Crystal & System & Functional & Remark & Result \\
\hline
bare copper(111) & reaction C5H9O2* + H2O → tBuCOOH + OH* at a full inhibitor layer of pivalic acid (bound by tBuCOOH → C5H9O2* + ½ H2; 3.4 per nm²), 1.48 nm² of surface per supercell & r2SCAN+rVV10 & - & atoms-in-molecules (AIM) charge of the reacting H atom at the transition state 0.65 e \\
a-SiO₂ with an OH site density of 4.1 sites/nm² & reaction O-H* + RuO4 → O-RuO3(OH)* at a full inhibitor layer of benzotriazole (bound by benzotriazole + OH* → C6H4N3* + H2O; 2.1 per nm²), less one molecule per cell,, 1.45 nm² of surface per supercell & r2SCAN+rVV10 & one patch of a glass that a learned potential made; the reference layer relaxed to a lower form; the slab has a lower form & atoms-in-molecules (AIM) charge of the reacting H atom at the transition state 0.65 e; atoms-in-molecules (AIM) charge of the reacting Ru atom at the transition state 2.39 e \\